## MgZnBi, Mg_Zn× defect in a sheet, 24-site supercell, all Δμ = 0 relative to the elemental phases
MACE-MPA-0+D3(BJ) (machine-learned potential) results
formation enthalpy: -0.09 eV

## A-type yttrium oxide, (10-11)-oriented surface, d_slab = 5.5 Å
DFT (r2SCAN) results
surface energy: 1.71 J/m^2
experiment: Y2O3 (cubic, Ia-3): mean surface energy 1.66 J/m² (surface enthalpy)

## SrCa3Rh (P-1, No. 2), (001)-oriented surface, d_slab = 14.1 Å
r2SCAN+SOC results
work function: 2.62 eV

## K5H3F2 (C2/m, No. 12), (110)-oriented surface, d_slab = 14.6 Å
DFT (r2SCAN) results
surface energy: 0.46 J/m^2

## chromium tetraphosphide (CrP4), (001)-oriented film, thickness ≈ 11 Å, Sb substituted for the outermost P
hybrid DFT (HSE06) results
calculated electronic band gap: 0.00 eV

## DyCuSb2 (P4/nmm, No. 129), Cu_Sb× defect (8-fold site), calculated in a cell of 32 atoms
DFT (PBEsol) results
density of states N(E) averaged over approximately E_F ± 0.4 eV: 1.318 states/eV per atom
near-E_F spin polarization: -74.08 %
cell spin magnetic moment: 37.36 Bohr magnetons
largest local magnetic moment (spin contribution): 4.661 Bohr magnetons

## In2AlP3 (Cmc21, No. 36), (110)-oriented surface, d_slab = 11.9 Å
DFT (r2SCAN) results
EA: 3.65 eV

## lanthanum sulfide (La2S3) (C2/m, No. 12)
HISS results
calculated electronic band gap: 3.35 eV
experiment: La2S3 (phase not stated): band gap 2.91 eV